DFT results

Within r2SCAN with half a core hole, the O atom (of those within 4 Å) whose 1s level changes most at an O vacancy (charge +2) in amorphous In-Ga oxide (In:Ga = 1:5) (remark: such values missed their lab check; a learned potential made the glass; some sites aren't minima in HSE06; most sites include a lasting rearrangement of the glass) is found to have a mean O K-edge XAS centroid shift over 38 sites, relative to the same atom in the defect-free structure of -0.28 eV, a shift in the center of gravity of the O K-edge absorption spectrum relative to the same atom in the defect-free structure, lowest value among 38 sites of -0.97 eV, a defect-induced shift of the O K-edge XAS centroid for the same atom (highest of 38 sites) of 0.27 eV, a 1σ dispersion of the change in X-ray absorption centroid position at the oxygen K edge over 38 sites of 0.28 eV, a mean change in the first moment of the O K-edge absorption spectrum of each atom on introducing the defect, over the 4 O atoms bonded to 2 Ga of -0.59 eV and a mean change in the first moment of the O K-edge absorption spectrum of each atom on introducing the defect, over the 20 O atoms bonded to 3 Ga of -0.23 eV.
The O atom (of those within 4 Å) whose 1s level changes most at an O vacancy (charge +2) in amorphous indium-zinc oxide (1:2 In:Zn) was studied in LAK with a full core hole on r2SCAN geometries (remark: such values missed their lab check; a learned potential made the glass; some sites aren't minima in HSE06; some sites include a lasting rearrangement of the glass), where its mean O K-edge XAS centroid shift over 31 sites, relative to the same atom in the defect-free structure equals -0.18 eV, its shift in the center of gravity of the O K-edge absorption spectrum relative to the same atom in the defect-free structure, lowest value among 31 sites equals -0.70 eV, its defect-induced shift of the O K-edge XAS centroid for the same atom (highest of 31 sites) equals 0.15 eV, its 1σ dispersion of the change in X-ray absorption centroid position at the oxygen K edge over 31 sites equals 0.21 eV, its change in centroid energy of an atom's O K-edge absorption on introducing the defect, averaged over the 3 sites with a first coordination shell of 2 In and 1 Zn equals 0.00 eV and its change in centroid energy of an atom's O K-edge absorption on introducing the defect, averaged over the 8 sites with a first coordination shell of 2 In and 2 Zn equals -0.16 eV.
A hydroxyl's O at interstitial H (charge +1) in amorphous In-Ga-Zn oxide (In:Ga:Zn = 1:1:2) was studied in r2SCAN with half a core hole (remark: such values missed their lab check; a learned potential made the glass; some sites include a lasting rearrangement of the glass), where its change in centroid energy of an atom's O K-edge absorption on introducing the defect, averaged over the 3 sites with a first coordination shell of 1 In and 1 Ga equals 1.31 eV, its mean O K-edge center-of-mass shift with respect to the defect-free structure at the same site, 3 sites bonded to 1 In, 1 Ga and 1 Zn equals 1.47 eV, its change in centroid energy of an atom's O K-edge absorption on introducing the defect, averaged over the 9 sites with a first coordination shell of 1 In and 2 Zn equals 1.36 eV and its mean change in the first moment of the O K-edge absorption spectrum of each atom on introducing the defect, over the 3 O atoms bonded to 3 Zn equals 1.45 eV.
Within r2SCAN with half a core hole, a hydroxyl's O at interstitial H (charge +1) in reduced-density amorphous InGaZnO₄ (ρ = 5.53 g cm⁻³) (remark: such values missed their lab check; a learned potential made the glass; some sites aren't minima in HSE06; some sites include a lasting rearrangement of the glass) is found to have a change in centroid energy of an atom's O K-edge absorption on introducing the defect, averaged over the 5 sites with a first coordination shell of 2 In and 1 Zn of 1.41 eV, a mean change in the first moment of the O K-edge absorption spectrum of each atom on introducing the defect, over the 3 O atoms bonded to 3 In of 1.63 eV, a change in centroid energy of an atom's O K-edge absorption on introducing the defect, averaged over the 4 sites with a first coordination shell of 1 In and 1 Ga of 1.29 eV and a mean O K-edge center-of-mass shift with respect to the defect-free structure at the same site, 3 sites bonded to 1 In, 1 Ga and 1 Zn of 1.43 eV.